HSE06 (relaxed in HSE06) predicts that interstitial H in amorphous In-Ga-Zn oxide (In:Ga:Zn = 1:3:2) (168-atom sample no. 3, Fermi level at the conduction band minimum, against ½H2) (remark: a learned potential made the glass; the activation energy is too high, to judge by measurements) has a combined formation (lowest) and long-range migration energy, E_f + Eb, in the +1 charge state of 0.61 eV.

r²SCAN predicts that an In atom (bonded to 5 O; to 6 O without the defect; 2.04 Å from the defect) at an O vacancy (charge 0; the missing O was bonded to 1 In, 1 Ga and 2 Zn; nearest metals Zn at 1.6 Å, Zn at 1.6 Å, In at 2.0 Å, Ga at 2.3 Å and Zn at 3.3 Å) in amorphous indium gallium zinc oxide with an atomic ratio of In:Ga:Zn = 2:1:3 (remark: not checked against measurements; a learned potential made the glass; with the core hole its sign may differ) has an initial-state contribution to the In 1s binding energy shift from the average over In atoms in the defect-free film of -0.24 eV and a ΔEB(In 1s, initial state) with respect to the same site in the defect-free cell of 0.51 eV.

r2SCAN+rVV10 predicts that planar-constrained hexagonal h-GaN with 8.33% of the cations replaced by Zn and 8.33% by Ti (in-plane cell vectors of the wurtzite phase's (0001) plane scaled by 0% biaxial strain, one special quasi-random Ga40Zn4Ti4N48 cell) has an effective number of nearest neighbors of Ga of 3.1, a mean bond length around Ga of 1.853 angstrom, an effective number of nearest neighbors of Zn of 3.0, a mean bond length around Zn of 1.896 angstrom, an effective number of nearest neighbors of Ti of 3.6 and a mean bond length around Ti of 1.896 angstrom.

rev-vdW-DF2 gives an ordered monolayer of the phosphonic acid C7H9O3P (R-PO(OH)2 → RPO3H* + H*, R = benzyl, H* on a surface anion) on clean rutile TiO2 (110) surface (areal density 3.49 nm⁻², 2-molecule supercell) (remark: sensitive to the slab's thickness; protons moved, so the layer isn't quite the equation's product) a mean count of surface attachment bonds of 1.5 per molecule and a mean O_ads–Ti_surf bond length of 2.08 angstrom.